Computed values

Crystal & Space group & Case & Theory & Remark & Average electron effective mass [mₑ] \\
\hline
K$_{2}$ThAu$_{2}$Te$_{4}$ & C2/m & - & DFT-r2SCAN & doubtful & 0.70 \\
rhombohedral RbLi₂SbBr₆ & R3̄ & - & DFT-r2SCAN & - & 0.85 \\
Cs3RbBr4F4 & Amm2 & - & DFT-PBEsol & - & 1.23 \\
Mg$_{6}$SSe$_{5}$ & P31m & - & HLE17 & - & 0.27 \\
AgSnInSe$_{3}$ & Cmcm & - & HISS & - & 0.25 \\
NaGeBiTe$_{3}$ & P3m1 & - & DFT-PBEsol & - & 0.16 \\
Cs$_{2}$BaI$_{4}$ & C2/m & - & TASK & - & 0.74 \\
La$_{2}$TaN$_{3}$O & Immm & - & DFT-r2SCAN & doubtful & 0.31 \\
Pb$_{3}$Zn$_{2}$S$_{5}$ & C2/m & - & r2SCAN+rVV10 & - & 0.21 \\
ZrS$_{2}$ & R-3m & 2D sheet, 1-layer & r2SCAN+D3(BJ)-ATM & - & 0.53 \\
ordered WSe$_{0.5}$Te$_{1.5}$ & P2/m & - & DFT-r2SCAN & - & 0.49 \\
ZrS$_{2}$Br$_{2}$ & P-1 & - & rVV10 & - & 2.64 \\
PbF3 & I4/mmm & - & DFT-r2SCAN & - & 0.47 \\
SnGeSTe & Pm & - & DFT-r2SCAN & - & 0.31 \\
Pb10Mg2Te3Se6S3 & I4/mmm & - & N12 & doubtful: the gap is so narrow that the bands may be inverted & 0.13 \\
Li2CaI4 & C2/m & - & DFT-HSE06 & doubtful & 0.74 \\
4H-AgI & P6$_{3}$mc & 2D sheet, 3 layers thick & rVV10 & - & 0.25 \\
Sr2Te5Se & Cmm2 & - & DFT-PBEsol & - & 0.19 \\
Mg$_{2}$GaAl$_{2}$InO$_{8}$ & Cm & - & LAK & - & 0.33 \\
IrPS3Se & C2/m & - & DFT (LDA) & doubtful & 0.49 \\
ordered In$_{0.75}$Al$_{0.25}$As & Fmm2 & - & r2SCAN+rVV10 & - & 0.05 \\
RhGaSe$_{3}$ & P2$_{1}$/m & - & TASK & - & 0.84 \\
BaSr2Te2S & C2/c & - & DFT-PBEsol & doubtful & 0.39 \\
Fr$_{2}$Se & Fm-3m & - & GAM & - & 0.24 \\
Ba$_{3}$Se$_{2}$Po & P-3m1 & - & r2SCAN+D3(BJ)-ATM & - & 0.40 \\
Zn$_{5}$HgSe$_{4}$Te$_{2}$ & P31m & - & DFT-PBEsol & - & 0.06 \\
NbCoCuIn & F-43m & - & HISS+SOC & doubtful: the gap is so narrow that the bands may be inverted & 0.78 \\
Cs2KCr3Te6 & C2/m & - & DFT-PBEsol & doubtful & 0.28 \\
SnCd2HgSe4 & I-4 & - & DFT-r2SCAN & - & 0.30 \\
Lu$_{2}$SiGeO$_{7}$ & Cm & - & TPSS & - & 0.39 \\
ZrTiO4 & P2/c & - & DFT-PBEsol & - & 1.86 \\
CoSeBr & C2/m & 2D sheet, 1-layer & rVV10 & - & 0.53 \\